Task: estimate the r2SCAN meta-GGA result for N on P's site at the P core of the 30° Shockley partial in BP in F-43m (Burgers vector 1/6⟨112⟩, line along ⟨110⟩, glide plane (111), core structure: glide set, with its core atoms paired along the line, one defect per 12.8 Å of line).
Answer: nearest-neighbour distance of N in the bulk, charge state 0 1.70 Å, Löwdin atomic charge on N in the bulk (q = 0) -0.29 e and relaxation volume Ω_rel in the bulk for charge state 0 -12.7 Å³